Computed values

When tetragonal Ag₈In [I4/mmm] is calculated with PET-OMat-S (machine-learned potential), the energy of formation is -0.04 eV/atom.
We ran DFT (PBEsol) on tetragonal AgAl₃As₂Se₂ [P-4m2] and found that its energy of formation is -0.49 eV/atom.
When tetragonal NaLi₂CrO₄ [I-42m] is calculated with DFT (PBEsol), the energy of formation is -2.01 eV/atom.
When rhombohedral SnAs [R3m] is calculated with PET-OMAD-S (machine-learned potential) (remark: doubtful: it includes the strain energy of another functional's geometry), the energy of formation is -0.01 eV/atom.